DFT results

At the r²SCAN+rVV10 level, ScHfTe4I (space group #25) shows a net moment of 0.0 μB/atom.
At the DFT-r2SCAN level, YBiCu2S4 (space group #6) shows a net moment of 0.0 μB/atom.
At the DFT-r2SCAN level, YZn2Al6P8 (space group R-3m) shows a net moment of 0.0 μB/atom.
At the DFT-r2SCAN level, GeF3 (space group #14) shows a net moment of 0.0 μB/atom.